First-principles data

CoFe4Ta5 (P4/mmm) / PBEsol / D_calc 14.18 g/cm^3 / average nearest-neighbor distance ⟨d_NN⟩ 2.619 Å / a 3.033 Å / c 15.11 Å / mean Fe-site bond distance (CN = 8) 2.621 Å
Ca2MnS3 (C2/m) / HSE06 / net spin moment 0.00 μ_B/atom